DFT results

Within r2SCAN meta-GGA, tetragonal FeBeSi (I4mm, No. 107) is found to have a D_calc of 5.40 g/cc, an E_hull (compound itself excluded from the hull) of 17 meV/atom and a crystal binding energy relative to isolated atoms of 4.63 eV per atom. When FeBeSi (Γ) is measured, the density is 5.13 g/cm³.
Within r2SCAN+U, Na2FeBO4 (Pc) is found to have a D_calc of 3.30 g/cc and an E_hull (compound itself excluded from the hull) of 69 meV/atom.
Within r2SCAN+U, tetragonal CsTiF₄ (P4/mmm, No. 123) is found to have a D_calc of 4.00 g/cc and an E_hull (compound itself excluded from the hull) of 11 meV/atom.
Within r2SCAN meta-GGA, rhombohedral HfZrAl₂ (R3m, No. 160) is found to have a D_calc of 7.14 g/cc, an E_hull (compound itself excluded from the hull) of 5 meV/atom, a crystal binding energy relative to isolated atoms of 5.32 eV per atom and a D(EF) of 0.34 per eV per atom.
Within r2SCAN meta-GGA, monoclinic K₃Cr₂AgAs₄ (C2/m, No. 12) is found to have a D_calc of 3.88 g/cc, an E_hull (compound itself excluded from the hull) of 138 meV/atom and a crystal binding energy relative to isolated atoms of 2.73 eV per atom.
Within vdW-DF3-opt2, rhombohedral Sr₃CdCl₈ (R-3m, No. 166) is found to have a D_calc of 3.11 g/cc.
Within r2SCAN meta-GGA, LaBiCo2O6 (P4mm) is found to have a D_calc of 7.15 g/cc, an E_hull (compound itself excluded from the hull) of 122 meV/atom and a crystal binding energy relative to isolated atoms of 5.10 eV per atom.
Within r2SCAN meta-GGA, K3CaHP2O8 (C2/m) is found to have a D_calc of 2.77 g/cc, an E_hull (compound itself excluded from the hull) of -36 meV/atom and a crystal binding energy relative to isolated atoms of 4.98 eV per atom.
triclinic Pd₂BrCl₃ (P-1, No. 2) was studied in r2SCAN+rVV10, where its D_calc equals 4.61 g/cc, its E_hull (compound itself excluded from the hull) equals 41 meV/atom and its crystal binding energy relative to isolated atoms equals 2.98 eV per atom.
U3Pt3Ga8 (C2/m) was studied in r2SCAN meta-GGA, where its D_calc equals 11.92 g/cc, its E_hull (compound itself excluded from the hull) equals 34 meV/atom, its crystal binding energy relative to isolated atoms equals 4.65 eV per atom and its D(EF) equals 0.42 per eV per atom.
Within r2SCAN meta-GGA, rhombohedral BaCaZr₂O₆ (R3, No. 146) is found to have a D_calc of 5.36 g/cc and a crystal binding energy relative to isolated atoms of 6.81 eV per atom.
orthorhombic Rb₂NaGaAs₂ (Pmma, No. 51) was studied in rev-vdW-DF2, where its D_calc equals 3.56 g/cc, its E_hull (compound itself excluded from the hull) equals 109 meV/atom and its D(EF) equals 0.16 per eV per atom.